Calculations on an H at an O vacancy site in amorphous In Ge oxide with In and Ge in the atomic ratio 5:1 (q = +1, H–In = 1.88 and 2.06 Å, nearest O at 2.87 Å from H) with DFT-r2SCAN (remark: a learned potential made the glass; this method's wavenumbers just missed their lab check) yield a highest harmonic wavenumber of H of 1369 cm-1 and a Bader charge of H of -0.46 e.

Calculations on H_i defect in amorphous In-Ga-Mg oxide, cation ratio In:Ga:Mg = 1:1:1 (q = -1, H–In = 1.91 and 2.05 Å, nearest O at 2.61 Å from H) with DFT-r2SCAN (remark: a learned potential made the glass; this method's wavenumbers just missed their lab check) yield a highest harmonic wavenumber of H of 1309 cm-1 and a Bader charge of H of -0.47 e.

Calculations on interstitial H in amorphous In2O3 (in cells of 150 atoms) (q = -1, H–In = 1.85 and 1.97 Å, nearest O at 2.46 Å from H) with DFT-r2SCAN (remark: a learned potential made the glass; this method's wavenumbers just missed their lab check) yield a highest harmonic wavenumber of H of 1571 cm-1 and a Bader charge of H of -0.46 e.